DFT results

Within r2SCAN+U, CsCuMgF6 [Cm] is found to have a largest local moment of 1.23 μB, a magnetization of 0.00 T and a magnetic energy difference ΔE = E_other − E_FM (lowest-energy other order) of -46 meV per magnetic atom.
Within r2SCAN, Ti2V3S6 [R-3] is found to have a largest local moment of 2.09 μB, a magnetization of 0.00 T and a magnetic energy difference ΔE = E_other − E_FM (lowest-energy other order) of -136 meV per magnetic atom.
YFeC [P4_2/mmc, #131] was studied in PBEsol (remark: the magnetic order is undecided), where its largest local moment equals 1.14 μB, its magnetization equals 0.29 T, its magnitude of the spin polarisation P at the Fermi energy equals 42 % and its magnetic energy difference ΔE = E_other − E_FM (lowest-energy other order) equals 0.0 meV per magnetic atom.
Mn6CrO7 [P4_2/mmc, #131] was studied in r2SCAN+U, where its largest local moment equals 3.98 μB, its magnetization equals 0.00 T and its magnetic energy difference ΔE = E_other − E_FM (lowest-energy other order) equals -200 meV per magnetic atom.
Within r2SCAN, Co3NiSn2 [P-3] (remark: the magnetic order is undecided) is found to have a largest local moment of 1.97 μB, a magnetization of 0.68 T, a magnitude of the spin polarisation P at the Fermi energy of 39 % and a magnetic energy difference ΔE = E_other − E_FM (lowest-energy other order) of 0.0 meV per magnetic atom.
FeBSe3 [C2/m, #12] was studied in r2SCAN+rVV10, where its largest local moment equals 3.17 μB, its magnetization equals 0.00 T, its magnitude of the spin polarisation P at the Fermi energy equals 0.00 % and its magnetic energy difference ΔE = E_other − E_FM (lowest-energy other order) equals -269 meV per magnetic atom.
Within r2SCAN+rVV10, CuCoIn2Se5 [Pm, #6] is found to have a largest local moment of 2.27 μB, a magnetization of 0.00 T, a magnitude of the spin polarisation P at the Fermi energy of 0.00 % and a magnetic energy difference ΔE = E_other − E_FM (lowest-energy other order) of -44 meV per magnetic atom.
V9Cr3Cu3Ga4SiC4 [R3, #146] was studied in r2SCAN, where its largest local moment equals 1.45 μB, its magnetization equals 0.00 T, its magnitude of the spin polarisation P at the Fermi energy equals 0.00 % and its magnetic energy difference ΔE = E_other − E_FM (lowest-energy other order) equals -5.3 meV per magnetic atom.
BiInNbTe5 [P6_3mc, #186] was studied in r2SCAN+rVV10 (remark: the magnetic order is undecided), where its largest local moment equals 0.92 μB, its magnetization equals 0.05 T, its magnitude of the spin polarisation P at the Fermi energy equals 50 % and its magnetic energy difference ΔE = E_other − E_FM (lowest-energy other order) equals 0.0 meV per magnetic atom.
Ti11CrGa6 [P-62m, #189] was studied in r2SCAN, where its largest local moment equals 3.00 μB, its magnetization equals 0.12 T, its magnitude of the spin polarisation P at the Fermi energy equals 2 % and its magnetic energy difference ΔE = E_other − E_FM (lowest-energy other order) equals 98 meV per magnetic atom.
Within r2SCAN, RbMnGa3 [Pm-3m, #221] is found to have a largest local moment of 1.81 μB, a magnetization of 0.10 T, a magnitude of the spin polarisation P at the Fermi energy of 72 % and a magnetic energy difference ΔE = E_other − E_FM (lowest-energy other order) of 15.4 meV per magnetic atom.
BiGeRuO7 [C222_1, #20] was studied in r2SCAN+rVV10, where its largest local moment equals 0.32 μB, its magnetization equals 0.00 T and its magnetic energy difference ΔE = E_other − E_FM (lowest-energy other order) equals -9 meV per magnetic atom.
vanadium(II) oxide [Pmmn, #59] was studied in r2SCAN+rVV10, where its largest local moment equals 2.03 μB, its magnetization equals 0.00 T and its magnetic energy difference ΔE = E_other − E_FM (lowest-energy other order) equals -476.6 meV per magnetic atom.
Within r2SCAN+U, ZnNiO2 [C2/m] is found to have a largest local moment of 1.69 μB, a magnetization of 0.00 T and a magnetic energy difference ΔE = E_other − E_FM (lowest-energy other order) of -18 meV per magnetic atom.
SnVO3F [Pmn21] was studied in r2SCAN+rVV10 (remark: the magnetic order is undecided), where its largest local moment equals 1.52 μB, its magnetization equals 0.34 T, its magnitude of the spin polarisation P at the Fermi energy equals 85 % and its magnetic energy difference ΔE = E_other − E_FM (lowest-energy other order) equals 0.0 meV per magnetic atom.
Within r2SCAN, Sr2IrO5 [Pna21] is found to have a largest local moment of 1.04 μB, a magnetization of 0.00 T and a magnetic energy difference ΔE = E_other − E_FM (lowest-energy other order) of -32 meV per magnetic atom.